Computed values

Hf0.5Zr0.5O2 in the tetragonal P42/nmc phase, clamped to the polar phase's (011) plane at -2% biaxial strain, in its own lowest orientation, one quasi-random Hf16Zr16O64 cell by r2SCAN+rVV10 => average volume per cation 32.76 Å3, mean biaxial stress (tension positive) -4.9 GPa
tetragonal (P42/nmc) HfO2 with Sr on 6.25% of the cation sites and compensating vacancies on 3.12% of the O sites, clamped to the polar phase's (111) plane at +2% biaxial strain, in its own lowest orientation, one quasi-random Hf30Sr2O62 cell by r2SCAN+rVV10 (remark: the tetragonal cell is distorted, and is tetragonal only on average) => average volume per cation 34.04 Å3, mean biaxial stress (tension positive) 3.2 GPa
h-BN-like GaN with 8.33% B substitution on the cation sublattice, layers constrained to be planar, clamped to the wurtzite phase's (0001) plane at +3% biaxial strain, one quasi-random Ga44B4N48 cell by r2SCAN+rVV10 => average volume per cation 22.01 Å3, lattice constant ratio (c/a) 1.524, mean biaxial stress (tension positive) 1.3 GPa
wurtzite GaN with 4.17% Be and 4.17% Ti on the cation sublattice, stress-free, one quasi-random Ga44Be2Ti2N48 cell by r2SCAN+rVV10 => average volume per cation 22.39 Å3, lattice constant ratio (c/a) 1.625, average internal parameter u 0.3770
monoclinic (P21/c) HfO2 with Al on 6.25% of the cation sites and compensating vacancies on 1.56% of the O sites, clamped to the polar phase's (001) plane at -2% biaxial strain, in its own lowest orientation, one quasi-random Hf30Al2O63 cell by r2SCAN+rVV10 => average volume per cation 33.03 Å3, mean biaxial stress (tension positive) -8.4 GPa
wurtzite Al0.67Sc0.33N with Zn on 12.5% of the cation sites and compensating vacancies on 4.17% of the N sites, stress-free, one quasi-random Al26Sc16Zn6N46 cell by r2SCAN+rVV10 => average volume per cation 23.47 Å3, lattice constant ratio (c/a) 1.494, average internal parameter u 0.4097
zinc-blende-structured Al0.83Sc0.17N with 4.17 compensating cation vacancies per 100 cation sites and 4.17 compensating N vacancies per 100 N sites, stress-free, one quasi-random Al38Sc8N46 cell by r2SCAN+rVV10 => average volume per cation 22.15 Å3
Ga-doped antipolar orthorhombic Pbca Hf0.5Zr0.5O2 with 6.25% Ga on the cation sites and 1.56% charge-compensating O vacancies on the O sites, clamped to the polar phase's (001) plane at +2% biaxial strain, in its own lowest orientation, one quasi-random Hf15Zr15Ga2O63 cell by r2SCAN+rVV10 => average volume per cation 33.76 Å3, mean biaxial stress (tension positive) 7.3 GPa
antipolar orthorhombic (Pbca) Hf0.5Zr0.5O2 with Gd on 3.12% of the cation sites, Ga on 3.12% of the cation sites and compensating vacancies on 1.56% of the O sites, stress-free, one quasi-random Hf15Zr15GdGaO63 cell by r2SCAN+rVV10 => average volume per cation 33.40 Å3
Pca2₁ Hf0.5Zr0.5O2 with 6.25% Ti on the cation sites, (111) film at -1% biaxial strain, one quasi-random Hf15Zr15Ti2O64 cell, uniform polarization reversal with oxygen crossing the cation planes, through Pbcm by r2SCAN+rVV10 => cell volume per cation at the saddle point 32.27 Å3, theoretical band gap (at the transition state) 3.55 eV
wurtzite AlN with 25% Mg and 12.5% Ta on the cation sublattice, (0001) film at +1% biaxial strain, one quasi-random Al30Mg12Ta6N48 cell by r2SCAN+rVV10 => average volume per cation 22.86 Å3, lattice constant ratio (c/a) 1.538, average internal parameter u 0.3910, mean biaxial stress (tension positive) 3.1 GPa
Ce-doped antipolar orthorhombic Pbca HfO2 with 6.25% of the cation sites occupied by Ce, clamped to the polar phase's (001) plane at -1% biaxial strain, in its own lowest orientation, one quasi-random Hf30Ce2O64 cell by r2SCAN+rVV10 => average volume per cation 33.11 Å3, mean biaxial stress (tension positive) -3.3 GPa
w-GaN:Sc with Sc at 41.7% of cation sites, located in every other (0001) cation plane, stress-free, Ga28Sc20N48 cell, uniform polarization reversal through the layered hexagonal structure by r2SCAN+rVV10 => cell volume per cation at the saddle point 23.83 Å3, (c/a)_TS 1.278, theoretical band gap (at the transition state) 1.06 eV
wurtzite AlN with oxygen substituted on 6.25% of anion sites and a compensating cation-vacancy concentration of 2.08% of cation sites, (0001) film at 0% biaxial strain, Al47N45O3 cell by r2SCAN+rVV10 => average volume per cation 20.70 Å3, lattice constant ratio (c/a) 1.599, average internal parameter u 0.3824, mean biaxial stress (tension positive) 0.0 GPa
ZnO (wurtzite), Mg content 16.7% of cation sites, (0001) film at +1% biaxial strain, one quasi-random Zn40Mg8O48 cell, uniform polarization reversal through the layered hexagonal structure by r2SCAN+rVV10 => cell volume per cation at the saddle point 21.63 Å3, (c/a)_TS 1.437, theoretical band gap (at the transition state) 1.91 eV
wurtzite Zn0.67Mg0.33O with titanium substituted on 2.08% of cation sites and a compensating cation-vacancy concentration of 2.08% of cation sites, stress-free, one quasi-random Zn30Mg16TiO48 cell, uniform polarization reversal through the layered hexagonal structure by r2SCAN+rVV10 => cell volume per cation at the saddle point 22.65 Å3, (c/a)_TS 1.357, theoretical band gap (at the transition state) 1.96 eV
polar Pca2₁ phase of Hf0.5Zr0.5O2 with 3.12 cat.% Mg and compensating vacancies on 1.56% of O sites, (111) film at -2% biaxial strain, one quasi-random Zr16Hf15MgO63 cell, uniform polarization reversal with oxygen crossing the cation planes, through Pbcm by r2SCAN+rVV10 => cell volume per cation at the saddle point 32.28 Å3, theoretical band gap (at the transition state) 3.97 eV
wurtzite GaN with 12.5% Zn and 12.5% Si on the cation sublattice, stress-free, one quasi-random Ga36Zn6Si6N48 cell, lowest unconstrained path found for polarization reversal in 48 formula units by r2SCAN+rVV10 => cell volume per cation at the saddle point 22.72 Å3, (c/a)_TS 1.647, theoretical band gap (at the transition state) 1.66 eV
polar Pca2₁ phase of Hf0.5Zr0.5O2 with 6.25 cat.% Er and compensating vacancies on 1.56% of O sites, stress-free, one quasi-random Hf15Zr15Er2O63 cell by r2SCAN+rVV10 => average volume per cation 33.83 Å3, mean polar displacement of the anions from their fluorite sites 0.272 Å
zinc blende GaN doped with Si on 12.5% of cation sites, charge-compensated by cation vacancies on 4.17% of cation sites, stress-free, one quasi-random Ga40Si6N48 cell by r2SCAN+rVV10 => average volume per cation 21.94 Å3
polar Pca2₁ phase of ZrO2 with 12.5 cat.% Er and compensating vacancies on 3.12% of O sites, stress-free, one quasi-random Zr28Er4O62 cell by r2SCAN+rVV10 (remark: a more distorted form of the stress-free polar phase is lower) => average volume per cation 34.64 Å3, mean polar displacement of the anions from their fluorite sites 0.247 Å
polar orthorhombic (Pca2_1) HfO2, Al on 3.12% of cation sites, Sc on 3.12% of cation sites, compensating O vacancies on 1.56% of O sites, stress-free, one quasi-random Hf30AlScO63 cell, uniform polarization reversal through the tetragonal structure by r2SCAN+rVV10 => cell volume per cation at the saddle point 33.12 Å3, theoretical band gap (at the transition state) 4.67 eV
Y/Ta co-substituted Pca2₁ HfO2 (Y on 12.5% of cation sites, Ta on 12.5% of cation sites), stress-free, one quasi-random Hf24Y4Ta4O64 cell, uniform polarization reversal through the tetragonal structure by r2SCAN+rVV10 => cell volume per cation at the saddle point 33.65 Å3, theoretical band gap (at the transition state) 4.31 eV
charge-compensated Y-doped tetragonal HfO2 (P42/nmc) with Y on 6.25% of cation sites and vacancies on 1.56% of O sites, clamped to the polar phase's (111) plane at +2% biaxial strain, in its own lowest orientation, one quasi-random Hf30Y2O63 cell by r2SCAN+rVV10 (remark: the tetragonal cell is distorted, and is tetragonal only on average) => average volume per cation 33.75 Å3, mean biaxial stress (tension positive) 2.3 GPa
layered hexagonal (held flat) Al0.75Sc0.25N with compensating vacancies on 4.17% of the cation sites and compensating vacancies on 4.17% of the N sites, stress-free, one quasi-random Al34Sc12N46 cell by r2SCAN+rVV10 => average volume per cation 21.31 Å3, lattice constant ratio (c/a) 1.260
non-polar orthorhombic (Pbcn) HfO2 with Si on 12.5% of the cation sites, with the dopants filling adjacent cation planes in turn, normal to the polar phase's a axis, stress-free, Hf28Si4O64 cell by r2SCAN+rVV10 => average volume per cation 34.64 Å3
Al0.75Sc0.25N (wurtzite), La content 16.7% of cation sites, stress-free, one quasi-random Al28Sc12La8N48 cell by r2SCAN+rVV10 => average volume per cation 25.51 Å3, lattice constant ratio (c/a) 1.548, average internal parameter u 0.3928
Bi-doped antipolar orthorhombic Pbca Hf0.5Zr0.5O2 with 12.5% Bi on the cation sites and 3.12% charge-compensating O vacancies on the O sites, stress-free, one quasi-random Hf14Zr14Bi4O62 cell by r2SCAN+rVV10 => average volume per cation 34.34 Å3
charge-compensated Sr-doped tetragonal Hf0.5Zr0.5O2 (P42/nmc) with Sr on 6.25% of cation sites and vacancies on 3.12% of O sites, clamped to the polar phase's (001) plane at -2% biaxial strain, in its own lowest orientation, one quasi-random Hf15Zr15Sr2O62 cell by r2SCAN+rVV10 (remark: the tetragonal cell is distorted, and is tetragonal only on average) => average volume per cation 33.32 Å3, mean biaxial stress (tension positive) -5.5 GPa
silicon-doped rocksalt GaN, dopant site fraction 18.8%, compensating cation-vacancy site fraction 6.25%, stress-free, one quasi-random Ga36Si9N48 cell by r2SCAN+rVV10 => average volume per cation 18.02 Å3
polar Pca2₁ phase of ZrO2 with 3.12 cat.% Sr and compensating vacancies on 1.56% of O sites, (111) film at +3% biaxial strain, one quasi-random Zr31SrO63 cell, uniform polarization reversal with oxygen crossing the cation planes, through Pbcm by r2SCAN+rVV10 => cell volume per cation at the saddle point 34.80 Å3, theoretical band gap (at the transition state) 3.82 eV
zinc blende ZnO doped with Sc on 4.17% of cation sites, charge-compensated by cation vacancies on 2.08% of cation sites, stress-free, one quasi-random Zn45Sc2O48 cell by r2SCAN+rVV10 => average volume per cation 23.56 Å3